Computed values

AlBi₃O₆ (Cmc2₁, No. 36) by r2SCAN -> O vacancy formation energy E_vac at the surface 3.24 eV
inverse trirutile Cr₂O₆W (P4₂/mnm, No. 136) by r²SCAN+U -> O vacancy formation energy E_vac at the surface 2.43 eV
SmVO3 (Pnma) by r²SCAN+U -> O vacancy formation energy E_vac at the surface 5.23 eV
hexagonal yttrium indate (P6₃cm, No. 185) by r2SCAN -> O vacancy formation energy E_vac at the surface 3.04 eV
O₅Sc₂Ti (Cmc2₁, No. 36), element: O by r²SCAN+U -> O vacancy formation energy E_vac at the surface 5.84 eV
Bi2Fe4O9 (Pbam) by r²SCAN+U -> O vacancy formation energy E_vac at the surface 2.36 eV
O₁₂TeY₆ (R3̄, No. 148) by r2SCAN -> O vacancy formation energy E_vac at the surface 2.89 eV
CeHgO₈V₂ (I4̄m2, No. 119) by r2SCAN -> O vacancy formation energy E_vac at the surface 2.77 eV